B2GP-PLYP-D3(BJ)//ωB97X-D3(BJ) run on gas-phase dissociative electron attachment e⁻ + ScCl2(OSiMe3) → ScCl2 + OSiMe3⁻ (remark: not checked against measurements) finished: thermodynamic threshold energy at 0 K = 3.15 eV
DFT (r2SCAN) run on zirconium in place of an tantalum atom in amorphous Cu50Ta50, averaged over sites (remark: a learned potential made the glass) finished: Bader partial charge of zirconium = 1.18 e, atoms-in-molecules (AIM) volume of Zr = 14.2 Å^3, magnetic moment per Zr atom = 0 μ_B, first-neighbour distance of the Zr atom = 2.58 angstrom
r²SCAN+rVV10//rev-vdW-DF2 run on TiI4* → TiI3* + I* step on Al-terminated Al3Ti(110) at a CH3CH(CH2)CH3 precoverage of 3.6 nm⁻², surface cell area 1.4 nm² (remark: the same calculation in rev-vdW-DF2 missed its lab check on clean surfaces' barriers; any barrier to entering the layer is left out) finished: TS energy vs. gas-phase reactant = -0.12 eV
RPBE on PBEsol geometries run on Ta (Im-3m), Cr on Ta's site at the 1/2⟨111⟩ edge dislocation, Burgers vector 1/2⟨111⟩, line along ⟨112⟩, glide plane (110), one defect per 8.0 Å of line (remark: the same calculation in r2SCAN missed its lab check) finished: binding energy to the dislocation (positive = attractive) = 0.56 eV
transition-state theory on PBEsol run on single Pt adatom at a square-microfacet (A-type) step on the Zn(0001) surface (remark: the same calculation in r2SCAN+rVV10 missed its lab check on barriers; the adatom is metastable, as it's lower once it enters or rearranges the surface; probably depends on the cell's size; the prefactor is assumed, and may be tenfold off; only a scale, as the barrier is under 3 kT) finished: rate constant k(400 °C) per path for hops along the step's lower edge = 1e+12 s⁻¹
PBEsol ΔSCF on r²SCAN+rVV10 geometries run on hydroxylated anatase TiO2 (001) facet with 4.7 singly coordinated OH groups per nm², Cl atom (in ClH2Si; bonded to Si) of the adsorbed product of the step O-H* + SiH2Cl2 → O-SiH2Cl* + HCl, at a coverage of 0.78/nm² (remark: not checked against measurements; the real surface's full reconstruction is left out; the product may have lower forms) finished: Cl 2p3/2 core-electron binding energy shift (ΔCEBE) relative to Cl bound to Si in an isolated SiH2Cl2 molecule = -1.39 eV
HSE06 on r²SCAN+rVV10 geometries run on GaN with dual cation substitution by Li (8.33%) and Ti (16.7%) in the layered-hexagonal (h-BN-type) phase, layers held planar, σ = 0, single SQS configuration, Ga36Ti8Li4N48 (remark: this method missed its lab check) finished: calculated E_g (counting any defect levels) = 2.13 eV
PBEsol ΔSCF on r²SCAN+rVV10 geometries run on clean, distorted cubic TaN(100) surface, surface Ta atom (bonded to 5 N, and to N of the adsorbate; 0.6 Å below the adsorbate-free surface's top heavy atom; one of 2 alike) beside intact adsorbed SiH(NMe2)3, at a coverage of 0.65/nm² (remark: its lab check passed, but had no case like this; the thin slab distorts; the surface is metastable, as it has a lower form; the slab is probably too thin, so it may be 0.4 eV off) finished: ΔBE(Ta 4f7/2) vs. the substrate peak = -0.28 eV
r²SCAN+rVV10 run on unpassivated Ge(100) reconstructed into asymmetric dimers with p(2×2) periodicity, band of the symmetric C-H stretch of CH3 bonded to N (one mode per cell) at the reacting site after the step SiMe3(NMe2) → SiMe3* + NMe2*, cell area 1.3 nm² (remark: not checked against measurements; the product may have lower forms) finished: I_IR per cell (E ⊥ surface) = 8.6 km/mol
HSE06 ΔSCF on r²SCAN+rVV10 geometries run on hydroxylated (-111) surface of monoclinic ZrO2 with 4.5 bridging OH groups per nm², N atom (bonded to 2 C and Zr, and to Zr of the surface; one of 2 alike) of intact adsorbed Zr(NEtMe)4, at a coverage of 0.75/nm² (remark: not checked against measurements; a bond of the surface opens) finished: N 1s core-level shift (CLS) referenced to N bonded to 2 C and Zr in a free Zr(NMeEt)4 molecule = -0.40 eV
LC-ωPBE-D3(BJ)/SMD//B3LYP-D4 run on breaking of the Sc-O bond by H3PO4(aq) in scandium silicate modeled as the cluster Sc(OH)2(H2O)-OSi(OH)3, 3 additional explicit water molecules, 1 M etchant, pathway in which the metal first binds the incoming group (remark: this method missed its lab check; includes the metal's uptake of water; the metal may hold too few waters; forms with a further bridge, which can be much lower, were left out) finished: G_rel of the product complex (25 °C, reference: infinitely separated reactants) = -84.8 kJ mol⁻¹
r²SCAN+rVV10 run on Si(100)-(2×1), with one F on each dimer atom, etch step (*Ge)(*Si)(*SiF)SiF + F2(g) → (*Si)(*SiF)SiF2 + *GeF (F2 breaking the Si-Ge back bond; Ge in place of one of the site's Si neighbours), 1.18 nm² cell finished: ZPE(product) − ZPE(separated reactants) = 0.06 eV
hybrid DFT (HSE06) run on HfSiO4 (I41/amd), La on Hf's site next to Si on Hf's site, charge -2, spin 1/2, about C1 symmetry, nucleus: Hf with 8 O at 2.00 to 2.36 Å, 3.94 Å from the atom with the most spin finished: net spin within the atom's Voronoi cell = 0.002 electrons, N_d↑ − N_d↓ in the atom's PAW sphere = 0.002 electrons
HSE06//r²SCAN+rVV10 run on initially bare bixbyite Y2O3(111), after replacing 0.5 O per nm² by 2 Br each, reaction O(surface) + 2 HBr(g) → 2 Br(surface) + H2O(g), 1.94 nm² cell (remark: not checked against measurements) finished: coverage-averaged reaction energy, 0 → this coverage = -3.73 eV
r²SCAN+rVV10 run on Cl adsorbed on clean Co(0001), coverage 19.0 nm⁻², 0.63 nm² surface cell (remark: a lower structure may exist; a rebuilt layer, which a real surface needn't reach; from a provisional projection) finished: ⟨ICOHP⟩ of intact Co–Co back bonds prior to surface modification (lifted surface Co bearing 4 added Cl) = -1.28 eV, mean ICOHP of unbroken backbonds to Co after surface modification (lifted surface Co bound to 4 of the added Cl atoms) = -0.11 eV
one-shot HSE06 on r²SCAN+rVV10 orbitals and geometries run on substrate-free GeO2 film (tetragonal rutile, P42/mnm) with (101) orientation and 6 layers of cations, (2×1) surface cell of 46 Å², 6 H2O adsorbed per side (remark: not checked against measurements; some molecules are loosely bound and turn easily; sensitive to the arrangement of H; the k-mesh can miss a band edge) finished: mean ionization potential (IP) of the top and bottom surfaces = 7.26 eV, electron affinity averaged over both surfaces = 3.14 eV, calculated E_g (counting any surface states) = 4.12 eV
DFT (r2SCAN) run on amorphous In-Ga oxide (In:Ga = 1:1), Ga atom (bonded to 5 O; 3.75 Å from the defect) at an O vacancy with one H 4.3 Å away (charge -1; as H on metal; the missing O was bonded to 1 In and 2 Ga; the metals nearest to the vacant site are Ga at 1.6 Å, Ga at 1.7 Å, In at 1.8 Å, Ga at 2.7 Å and Ga at 4.2 Å) (remark: such values missed their lab check; a learned potential made the glass; metals trap two of the electrons, and in HSE06 such forms are almost never as stable as charge +1) finished: ⁷¹Ga quadrupolar coupling constant C_Q = 13.2 MHz, EFG asymmetry parameter η = 0.67
hybrid DFT (HSE06) run on rutile SnO2 (No. 136), Mn replacing Sn, charge +1, spin 2, about C2v symmetry, nucleus: Sn with 6 O at 2.05 to 2.11 Å, 3.59 Å from the atom with the most spin, mean of 2 alike finished: net spin within the atom's Voronoi cell = 0.002 electrons, net s-electron spin within the atom's projector augmented-wave sphere = 0.001 electrons, p-orbital spin population in the atom's PAW sphere = 0.001 electrons
binary-encounter-Bethe (BEB) theory on Hartree-Fock orbitals with an ωB97M-V threshold run on gaseous In(CF3)3, name: tris(trifluoromethyl)indium (remark: this method missed its lab check; its ionization threshold is unsure) finished: maximum total electron-impact ionization cross section = 15.6 Å²
rev-vdW-DF2 run on the reaction SiH4* + Br* → SiH3* + HBr* on Si-terminated hexagonal MoSi2(10-11) finished: d(Si–H) at the transition state for the bond being cleaved = 1.81 angstrom, d(H–Br) at the transition state for the incipient bond = 1.77 angstrom, rigid-slab imaginary frequency at the first-order saddle point, given as a positive number = 796 cm⁻¹, net QTAIM charge on the adsorbate in the transition state = -0.25 e, ZPE difference between transition state and initial state = -0.10 eV
binary-encounter-Bethe (BEB) theory on G0W0 levels//ωB97X-D3(BJ) run on gaseous GeH3Br, name: bromogermane (remark: not checked against measurements) finished: total ionisation cross section σ_ion for 100 eV electrons = 8.36 Å², total ionisation cross section σ_ion for 200 eV electrons = 6.14 Å², total ionisation cross section σ_ion for 500 eV electrons = 3.38 Å², total ionisation cross section σ_ion for 1000 eV electrons = 2.00 Å²
DFT (r2SCAN) run on a-InZnO (In:Zn = 2:1), In atom (bonded to 6 O; 2.88 Å from the defect) at interstitial H (charge -1; as a hydroxyl; nearest metals Zn at 2.4 Å, In at 2.6 Å, In at 2.7 Å, Zn at 2.8 Å and In at 2.9 Å) (remark: not checked against measurements; a learned potential made the glass; it may ionize in a larger cell; metals trap two of the electrons, and in HSE06 such forms are almost never as stable as charge +1; includes a lasting rearrangement of the glass; without the cell's charged background, about 0.2 eV higher per unit of positive charge; with the core hole its sign may differ) finished: initial-state chemical shift of the In 1s binding energy from its mean in the defect-free film = -0.12 eV, In 1s binding energy shift without final-state effects, relative to the same atom in the absence of the defect = 0.15 eV
DFT (r2SCAN) run on a-GaZnO (Ga:Zn = 2:1), Ga atom (bonded to 5 O; 3.51 Å from the defect) at an O vacancy (charge +2; the missing O was bonded to 3 Ga and 1 Zn; nearest metals Ga at 2.4 Å, Ga at 2.4 Å, Ga at 2.5 Å, Zn at 2.7 Å and Zn at 3.0 Å) (remark: not checked against measurements; a learned potential made the glass; includes a lasting rearrangement of the glass; without the cell's charged background, about 0.2 eV higher per unit of positive charge; with the core hole its sign may differ) finished: initial-state chemical shift of the Ga 1s binding energy from its mean in the defect-free film = 0.20 eV, Ga 1s binding energy shift without final-state effects, relative to the same atom in the absence of the defect = 0.18 eV
hybrid DFT (HSE06) run on ceria (CeO2) (No. 225), Au replacing Ce (remark: a further charge may be stable) finished: most positive stable charge = 1 e